First-principles data

BrCl3Fr6H2 (space group Cm, No. 8), -1.5% (100) biaxial strain
functional: r²SCAN
energy relative to the unstrained cell: 0.870 meV/atom
mean in-plane stress, positive in tension: -0.210 GPa

Al2AsGa3Sb4 (space group Imm2, No. 44), -0.75% strain applied along the [010] axis
functional: PET-OMat-S (machine-learned potential)
energy relative to the unstrained cell: 0.390 meV/atom
uniaxial stress, positive in tension: -0.582 GPa

F2HNa3 (space group Immm, No. 71), ε = +1.6% along [001], all other strain components zero
functional: r²SCAN
energy relative to the unstrained cell: 0.773 meV/atom
uniaxial stress, positive in tension: 1.215 GPa

chalcopyrite As2CdGe, +1.5% strain applied along the [110] axis
functional: MACE-MPA-0+D3(BJ) (machine-learned potential)
energy relative to the unstrained cell: 0.929 meV/atom
uniaxial stress, positive in tension: 0.774 GPa